r²SCAN molecular dynamics run on reconstructed clean monoclinic HfO2(001) after replacing O with S at a density of 8.5 per nm², recoil ejection of HfS from the surface, E_kick = 15.58 eV away from the surface along its normal, on HfS as a whole incl. bridging ligands, single run, 2 Hf-O, 3 Hf-S and 1 S-Hf anchoring bonds, Hf 1.38 Å below the topmost atom, 1.06 nm² cell, 0 K, fragment tracked as kicked atoms with attached ligands, dissociated ones removed finished: magnetic moment within the departing fragment's atomic spheres (at 14.91 fs) = 0.00 μB, magnetic moment within the departing fragment's atomic spheres (at 30.39 fs) = 0.00 μB, magnetic moment within the departing fragment's atomic spheres (at 47 fs) = 0.00 μB, magnetic moment within the departing fragment's atomic spheres (at 61.85 fs) = 0.00 μB, magnetic moment within the departing fragment's atomic spheres (at 82.85 fs) = 0.00 μB, magnetic moment within the departing fragment's atomic spheres (at 103.84 fs) = 0.00 μB
r²SCAN molecular dynamics run on initially clean Al(110) with 8.9 Cl atoms added per nm², recoil ejection of AlCl2 from the surface, simulated at 0 K in a 0.90 nm² cell, one trajectory: AlCl2 (2 Al-Cl bonds to the surface, Al 1.66 Å below the highest atom) kicked as a whole along the outward normal with 3.123 eV, the departing fragment being the kicked atoms plus any ligands held on them, less any that have broken away (remark: may be off, as the trajectory didn't conserve energy well) finished: magnetic moment within the departing fragment's atomic spheres (at 251.86 fs) = 0.00 μB, magnetic moment within the departing fragment's atomic spheres (at 318.06 fs) = 0.00 μB, magnetic moment within the departing fragment's atomic spheres (at 582.97 fs) = 0.00 μB